Crystal  Space group  System  Functional  Remark  Formation energy E_f [eV]
IrRh₄Al₅  P4/m, tetragonal  neutral vacancy on the Al sublattice (next to 8 Rh), relative to the pure elements, supercell of 30 atoms  r²SCAN+rVV10  doubtful: it includes the strain energy of another functional's geometry  2.49
Pt₃TeSe₅  P3m1, trigonal  neutral vacancy on the Se sublattice (site 5 of 5), relative to the pure elements, supercell of 36 atoms  rev-vdW-DF2  doubtful: it includes the strain energy of another functional's geometry  1.89
ordered MgGe₀.₅Si₀.₅O₃  R3, rhombohedral  neutral Ge on the Mg site (site 2 of 2), relative to the pure elements, supercell of 40 atoms  DFT (LDA)  -  5.70
ordered Ge₀.₂₅Si₀.₇₅  C2, monoclinic  neutral Si on the Ge site, supercell of 24 atoms, under silicon-rich conditions  DFT (PBEsol)  -  0.47
ordered GaAs₀.₅Sb₀.₅  P3m1, trigonal  neutral Sb on the As site, relative to the pure elements, supercell of 36 atoms  PET-MAD-S 1.6 (machine-learned potential)  -  0.35
ordered Si₀.₅Ge₀.₂₅Sn₀.₂₅  P4̄m2, tetragonal  neutral Si on the Sn site, relative to the pure elements, supercell of 32 atoms  DFT (r2SCAN)  -  -0.29
BeZn₂S₃  P3m1, trigonal  neutral native Be interstitial, relative to the pure elements, supercell of 24 atoms  DFT (PBEsol)  -  3.38
ZrTaN₂  P6̄m2, hexagonal  neutral vacancy on the Ta sublattice, relative to the pure elements, supercell of 36 atoms  SevenNet-l3i5 (machine-learned potential)  -  3.17
selenium  P3₁21, trigonal  neutral Li at an interstitial site, relative to the pure elements, supercell of 27 atoms  PET-OMAD-S+D3(BJ) (machine-learned potential)  -  -1.11
ordered SnS₁.₅Se₀.₅  P3m1, trigonal  neutral H at an interstitial site, relative to the pure elements, supercell of 24 atoms  PBE+D3(BJ)  -  0.61
CuPt-type In₀.₅Al₀.₅P  -  neutral vacancy on the P sublattice (next to 3 Al and 1 In), relative to the pure elements, supercell of 28 atoms  BLYP  doubtful: it includes the strain energy of another functional's geometry  3.35
MgZnSiO₄  Imma, orthorhombic  neutral Si on the Zn site, relative to the pure elements, supercell of 28 atoms  DFT (PBE)  -  1.08